Simulation summary

* TiCoAl (P6_3/mmc, #194), Al-site Ga (GaAl) (site 1 of 2), 1-in-12 replacement: MACE-MPA-0 (machine-learned potential) substitution energy E_sub 0.1 eV
* Al6C3N2 (R-3m, #166), Al-site Nb (NbAl) (next to 1 N), 1-in-24 replacement: MACE-MPA-0 (machine-learned potential) substitution energy E_sub 1.7 eV
* Hf4SiC2 (P21/m), Ge substituting for C, 1 in 8: hybrid DFT (HSE06) substitution energy E_sub 2.4 eV
* Ta7Mo (C2/m, #12), Ta-site Hf (HfTa) (next to 8 Ta), 1-in-28 replacement: DFT (r2SCAN) substitution energy E_sub 0.5 eV
* Ruddlesden-Popper Ba2ZrO4 (I4/mmm), Sn substituting for Zr, 1 in 5: hybrid DFT (HSE06) (remark: doubtful: it includes the strain energy of another functional's geometry) substitution energy E_sub 5.5 eV
* Ni2SiO4 (Fd-3m), Nb substituting for Ni, 1 in 8: DFT (r2SCAN) (remark: doubtful) substitution energy E_sub 0.1 eV
* Ti3Cu4 (I4/mmm), Pb substituting for Ti (10-fold site), 1 in 15: MACE-MPA-0 (machine-learned potential) substitution energy E_sub 1.7 eV
* 2H-WTe2, W-site Zn (ZnW), 1-in-8 replacement: r2SCAN+rVV10 (remark: doubtful) substitution energy E_sub 2.3 eV
* Ge2Si (P1, #1), Ge-site Bi (BiGe) (site 2 of 8), 1-in-16 replacement: DFT (PBEsol) (remark: doubtful) substitution energy E_sub 1.3 eV
* LaCu3Ge2 (P6_3/mmc, #194), Ge-site Si (SiGe), 1-in-12 replacement: PET-OMat-S (machine-learned potential) substitution energy E_sub 0.0 eV
* C15 NbCr2 (Fd-3m, #227), Cr-site Ta (TaCr), 1-in-16 replacement: DFT (PBEsol) substitution energy E_sub 0.4 eV
* Ba2LaTaO6 (R-3, #148), La-site Zr (ZrLa), 1-in-4 replacement: hybrid DFT (HSE06) (remark: doubtful: it includes the strain energy of another functional's geometry) substitution energy E_sub 1.2 eV